Q: What does DFT (PBEsol) give for InB6N4As3 (Imm2) (under biaxial strain of -2.4% in the (010) plane)?
A: The density of states within about 0.4 eV of the Fermi level is 0.079 states/eV per atom, the energy relative to the unstrained cell is 17.73 meV/atom and the mean in-plane stress, positive in tension is -11.83 GPa.

Task: estimate the r²SCAN+rVV10 result for Zr3Si5C6Ge2 (P3m1).
Answer: density of states within about 0.4 eV of the Fermi level 0.210 states/eV per atom

Q: What does SOGGA11 give for Lu2Pd5B4 (Fmmm)?
A: The density of states within about 0.4 eV of the Fermi level is 0.522 states/eV per atom.

Task: estimate the mBEEF result for La2Pt (Pnma).
Answer: density of states within about 0.4 eV of the Fermi level 0.937 states/eV per atom

Task: estimate the OFR2 result for SiTe2 (Pa-3) (-0.8% uniaxial strain along [111]).
Answer: density of states within about 0.4 eV of the Fermi level 0.572 states/eV per atom

Task: estimate the TASK result for ScAgIn2 (Pm-3m).
Answer: density of states within about 0.4 eV of the Fermi level 0.449 states/eV per atom

Q: What does DFT (PBEsol) give for Cr3Mo3Si2 (R-3) (+2% strain applied along the [1-100] axis)?
A: The density of states within about 0.4 eV of the Fermi level is 0.629 states/eV per atom, the energy relative to the unstrained cell is 5.340 meV/atom and the uniaxial stress, positive in tension is 6.600 GPa.

Q: What does vdW-DF-C09 give for Fe6GaAl5 (Cmmm) (no spin)?
A: The density of states within about 0.4 eV of the Fermi level is 1.367 states/eV per atom.

Task: estimate the HSE06 hybrid DFT result for Mg3ZnHf4Co6 (Pm).
Answer: density of states within about 0.4 eV of the Fermi level 0.565 states/eV per atom

Q: What does optB88-vdW give for Cu2SnBi (P3m1)?
A: The density of states within about 0.4 eV of the Fermi level is 0.372 states/eV per atom.

Task: estimate the rev-vdW-DF2 result for Mo3PtS4Te4 (P2/m).
Answer: density of states within about 0.4 eV of the Fermi level 0.447 states/eV per atom

Task: estimate the r2SCAN meta-GGA result for Au7AgCuSn3 (Imm2).
Answer: density of states within about 0.4 eV of the Fermi level 0.304 states/eV per atom